DFT results

According to DFT-PBE, Al₂Bi₂Ga₂Se₉ in Pbam, No. 55 has a mean electron mass of 0.15 m_e.